## CrTiN$_2$ in C2/m
LDA results
electronic density of states near the Fermi level (within about 0.4 eV): 0.570 states/eV per atom
spin polarization P close to the Fermi level: 17.43 %
largest on-site spin moment: 2.094 μB

## CuIrMo$_2$ in Fmmm
PBEsol results
electronic density of states near the Fermi level (within about 0.4 eV): 0.972 states/eV per atom
highest Γ-point phonon frequency of the simulation cell: 232.1 cm-1

## Bi$_3$Ca$_4$Au$_4$Sb in P$\bar{4}$3m
r2SCAN results
electronic density of states near the Fermi level (within about 0.4 eV): 0.101 states/eV per atom
highest Γ-point phonon frequency of the simulation cell: 192.2 cm-1
ΔE$_{mix}$ vs. F$\bar{4}$3m AuCaBi and F$\bar{4}$3m AuCaSb: 1.461 meV/atom

## MnVZr$_2$ in R$\bar{3}$m, using the Zr$_2$VW cell parameters
PBEsol results
electronic density of states near the Fermi level (within about 0.4 eV): 1.321 states/eV per atom
highest Γ-point phonon frequency of the simulation cell: 194.6 cm-1
largest on-site spin moment: 2.102 μB

## Ti3Ta2NbV3Ru3 in Cmm2
PBEsol results
electronic density of states near the Fermi level (within about 0.4 eV): 0.939 states/eV per atom
Voigt–Reuss–Hill shear modulus: 91.00 GPa
Hill Young's modulus E$_H$: 238.3 GPa
Poisson's ratio ν$_H$ in the Hill approximation: 0.309
speed of sound (longitudinal, polycrystalline): 5.788 km s⁻¹
transverse wave speed c$_T$ in a polycrystalline solid: 3.041 km s⁻¹

## Hf$_3$TiSSe$_7$ in P3m1
vdW-DF-cx results
electronic density of states near the Fermi level (within about 0.4 eV): 0.183 states/eV per atom

## CuS in P6$_3$mc, (0001) plane strained biaxially by -1.2%
PBEsol results
electronic density of states near the Fermi level (within about 0.4 eV): 0.737 states/eV per atom
strain energy E$_s$: 1.950 meV/atom
average in-plane stress (σ$_{xx}$ + σ$_{yy}$)/2 (tensile > 0): -1.425 GPa

## YTiGe in P4/nmm
r2SCAN+SOC results
electronic density of states near the Fermi level (within about 0.4 eV): 0.922 states/eV per atom

## HgSbP in Cm
rVV10 results
electronic density of states near the Fermi level (within about 0.4 eV): 0.182 states/eV per atom
highest Γ-point phonon frequency of the simulation cell: 324.3 cm-1

## Sc$_4$Te$_5$S in P$\bar{1}$
PBEsol results
electronic density of states near the Fermi level (within about 0.4 eV): 0.186 states/eV per atom
highest Γ-point phonon frequency of the simulation cell: 269.4 cm-1
ΔE$_{mix}$ vs. C2/c Sc$_2$S$_3$ and C2/c Sc$_2$Te$_3$: 25.6 meV/atom

## NbTaCa$_4$As$_6$ in C2
r2SCAN results
electronic density of states near the Fermi level (within about 0.4 eV): 0.156 states/eV per atom

## SnPtBa in P$\bar{6}$m2
HSE06 results
electronic density of states near the Fermi level (within about 0.4 eV): 0.698 states/eV per atom